Computed values

PBE0-D3(BJ)//ωB97X-D3(BJ) predicts that the gas-phase dissociative ionization e⁻ + Ti(OMe)3(OSiMe3) → Ti(OMe)3⁺ + OSiMe3 + 2 e⁻ (remark: not checked against measurements) has a minimum energy thermochemically required for the reaction at 0 K of 11.30 eV.
PBE0-D3(BJ)//ωB97X-D3(BJ) predicts that the gas-phase dissociative ionization e⁻ + GeCl2(NMe2) → GeCl2 + NMe2⁺ (rearranged) + 2 e⁻ (remark: not checked against measurements) has a minimum energy thermochemically required for the reaction at 0 K of 7.14 eV.
r2SCAN-D4//ωB97X-D3(BJ) predicts that the gas-phase dissociative ionization e⁻ + B(SMe)3 → B(SMe)2 + SMe⁺ (rearranged) + 2 e⁻ (remark: not checked against measurements) has a minimum energy thermochemically required for the reaction at 0 K of 11.96 eV.
CCSD(T)//ωB97X-D3(BJ) gives the gas-phase dissociative electron attachment e⁻ + SeMe(OtBu) → Se(OtBu)⁻ + CH3 (remark: not checked against measurements) a minimum energy thermochemically required for the reaction at 0 K of 0.68 eV.
PBE0-D3(BJ)//ωB97X-D3(BJ) gives the gas-phase dissociative electron attachment e⁻ + Ni(OH)(hfac) → Ni(hfac) + OH⁻ (hfac: hexafluoroacetylacetonato) (remark: not checked against measurements) a minimum energy thermochemically required for the reaction at 0 K of 1.76 eV.
B2GP-PLYP-D3(BJ)//ωB97X-D3(BJ) predicts that the gas-phase ion-pair formation e⁻ + PtMe3(NH2) → PtMe3⁺ + NH2⁻ + e⁻ (remark: not checked against measurements) has a minimum energy thermochemically required for the reaction at 0 K of 8.40 eV.
r2SCAN-D4//ωB97X-D3(BJ) gives the gas-phase ion-pair formation e⁻ + ScH(iPr)2 → Sc(iPr)2⁺ (rearranged) + H⁻ + e⁻ (remark: not checked against measurements) a minimum energy thermochemically required for the reaction at 0 K of 7.22 eV.
B2GP-PLYP-D3(BJ)//ωB97X-D3(BJ) gives the gas-phase dissociative ionization e⁻ + Mo(NMe2)4 → Mo(NMe2)3 + NMe2⁺ (rearranged) + 2 e⁻ (remark: not checked against measurements) a minimum energy thermochemically required for the reaction at 0 K of 8.88 eV.
PBE0-D3(BJ)//ωB97X-D3(BJ) gives the gas-phase ion-pair formation e⁻ + Ga(OH)(Me-amd)2 → Ga(Me-amd)2⁺ + OH⁻ + e⁻ (Me-amd: N,N'-dimethylacetamidinato) (remark: not checked against measurements) a minimum energy thermochemically required for the reaction at 0 K of 7.02 eV.
ωB97M-V//ωB97X-D3(BJ) gives the gas-phase dissociative ionization e⁻ + B(iPr)3 → B(iPr)2 + iPr⁺ + 2 e⁻ (remark: not checked against measurements) a minimum energy thermochemically required for the reaction at 0 K of 11.40 eV.
r2SCAN-D4//ωB97X-D3(BJ) predicts that the gas-phase dissociative electron attachment e⁻ + Cr(CO)5(CNMe) → Cr(CO)5⁻ + CNMe (CNMe: methyl isocyanide) (remark: not checked against measurements) has a minimum energy thermochemically required for the reaction at 0 K of -0.35 eV.
PBE0-D3(BJ)//ωB97X-D3(BJ) predicts that the ion-pair process e⁻ + YCl2(NiPr2)(g) → YCl2⁻(g) + NiPr2⁺(g, rearranged) + e⁻ (remark: not checked against measurements) has a minimum energy thermochemically required for the reaction at 0 K of 7.09 eV.